First-principles data

| Formula | Space group | System | Functional | d(Pd–Al) of the most stretched bond at tensile strain ε = 0% [Å] | d(Pd–Al) of the most stretched bond at tensile strain ε = 1% [Å] | d(Pd–Al) of the most stretched bond at tensile strain ε = 2.5% [Å] | d(Pd–Al) of the most stretched bond at tensile strain ε = 5% [Å] | d(Pd–Al) of the most stretched bond at tensile strain ε = 7.5% [Å] | d(Pd–Al) of the most stretched bond at tensile strain ε = 10% [Å] |
|---|---|---|---|---|---|---|---|---|---|
| Pd2Al3 | #164 | D513 structure, in tension along [0001], other stresses relaxed | r2SCAN | 2.639 | 2.671 | 2.719 | 2.803 | 2.891 | 2.984 |